* Ta2Pd4Cu3 (space group C2/m): PET-OMat-S (machine-learned potential) compression modulus 184 GPa
* Mn₅ZnGa₄ (space group P4/mmm), (001) biaxial strain, ε = +1.6%: DFT-PBEsol atomic volume 12.9 Å^3/atom
* Mn₂IrCo₂PdAl₂ (space group P4mm): optPBE-vdW net magnetic moment μ 1.15 μ_B/atom
* Ti₄CoAg₃ (space group P4/mmm): r2SCAN+rVV10 density of electronic states g(E) within roughly 0.2 eV on either side of the Fermi level 0.875 states/eV per atom, electron spin polarization in an energy window around EF 26.06 %, maximum local spin moment 1.313 μB
* HgBe3S3Se (space group Pmm2): DFT-PBEsol CBM effective mass 0.29 m₀
* HfAuF₆ (space group Fm3̄m): SOGGA density of electronic states g(E) within roughly 0.2 eV on either side of the Fermi level 0.698 states/eV per atom
* MgCdZn₂O₄ (space group R3m): DFT (LDA) formation energy from the elements -1.90 eV per atom
* MgIn₂SnO₆ (space group P6̄m2): DFT-HSE06 computed Eg (direct) 1.658 eV
* copper carbodiimide (space group P6₃/mmc): r2SCAN-L density of electronic states g(E) within roughly 0.2 eV on either side of the Fermi level 0.716 states/eV per atom
* rhombohedral boron nitride: SCAN harmonic mean of the directional hole effective masses 0.923 m₀
* C₂₆H₁₀N₄ (space group P1̄), under 4 GPa: HSE06+D3(BJ) (remark: doubtful: differences from other cells or methods may come from unequal k-meshes, smearings or other settings) computed VBM–CBM gap 0.88 eV
* AuBiOS (space group Cmme): MACE-MPA-0 (machine-learned potential) atomic volume 18.7 Å^3/atom
* MgAgPt₃Si (space group R3m): r2SCAN+D3(BJ) density of electronic states g(E) within roughly 0.2 eV on either side of the Fermi level 0.279 states/eV per atom
* Zr3TiO8 (space group P-43m): DFT-HSE06 atomic volume 10.8 Å^3/atom
* Na5TlFeO4 (space group Cc): PBE+U maximum local spin moment 3.650 μB
* LaZnGa₂Al₄ (space group P4/mmm): DFT-PBEsol (remark: doubtful) density of electronic states g(E) within roughly 0.2 eV on either side of the Fermi level 0.341 states/eV per atom